First-principles data

Within r2SCAN+rVV10 with HSE06 band edges, AlAs (110) [F-43m]/CrN (100) [Fm-3m] is found to have a valence offset (film less substrate) of 0.19 eV and a conduction offset (film less substrate) of 0.56 eV.

PrSF (001) [P4/nmm]/PtP<sub>2</sub> (100) [Pa-3] was studied in r2SCAN+rVV10 with HSE06 band edges (remark: 4f levels left out), where its valence offset (film less substrate) equals -1.69 eV and its conduction offset (film less substrate) equals -1.37 eV.